Simulation summary

N-vacancy defect near the interface between Al2SiO5 and GaN(0001), depth 1.5 Å in GaN, interface 1 = Ga-polar (0001) GaN meeting Al2SiO5, 4 Ga nearest neighbours by HISS (remark: one site in one model; a metastable level in HSE06; the defect moves or rebonds away from this site; the same calculation in HSE06 missed its lab check) => (+1/0) charge transition level above the VBM of GaN 3.97 eV
hydroxylated wurtzite ZnO(10-10), with 3.0 terminal OH, 3.0 bridging OH and 3.0 H2O per nm², C atom (in C3H9Si; bonded to 3 H and Si; one of 3 alike) of the adsorbed product of the step O-H* + SiMe3(NMe2) → O-SiMe3* + HNMe2, coverage 0.75 per nm² by r²SCAN ΔSCF on r²SCAN+rVV10 geometries (remark: not checked against measurements; the product may have lower forms) => shift in carbon 1s binding energy from its value for C bonded to 3 H and one Si in N,N-dimethyltrimethylsilylamine vapour -1.04 eV, initial-state shift ΔE_init(C 1s) relative to C bonded to 3 H and Si in a free Me3SiNMe2 molecule -0.18 eV, electronic relaxation component of the C 1s core-electron binding energy (CEBE) shift from C coordinated by 3 H and one Si in gas-phase N,N-dimethyltrimethylsilylamine -0.86 eV
gaseous Ru(C2H4)(CO)4, name: tetracarbonyl(ethylene)ruthenium by PBE0-D3(BJ)//ωB97X-D3(BJ) (remark: not checked against measurements) => adiabatic electron affinity (anion is a weakly bound complex of fragments) 0.82 eV, VDE of the anion (dissociated into weakly bound fragments) 2.54 eV
corundum (Al2O3), yttrium-on-aluminum substitution adjacent to a zirconium-on-aluminum substitution, charge -1, spin 1, about C1 symmetry, nucleus: Al with 6 O at 1.74 to 2.04 Å, 3.31 Å from the atom with the most spin by DFT-HSE06 => ²⁷Al quadrupolar coupling constant -10.9 MHz, asymmetry parameter of the electric-field-gradient (EFG) tensor 0.24, spin-up minus spin-down electron count in the atom's Voronoi cell 0.005 electrons, Ns↑ − Ns↓ in the atom's PAW sphere 0.003 electrons, p-projected spin magnetization within the atom's PAW sphere 0.002 electrons, d-orbital spin population in the atom's PAW sphere 0.001 electrons